Computed values

Ti2NbCo6Al3 (space group Pmm2), Ta substituting for Ti (next to 4 Al and 8 Co), 1 in 8 | GAM (remark: doubtful: it includes the strain energy of another functional's geometry) | substitution energy: 0.86 eV
Cd$_2$Mn$_3$PdTi$_2$ (space group #69) | PET-OMat-S (machine-learned potential) | volume: 15.7 Å³/atom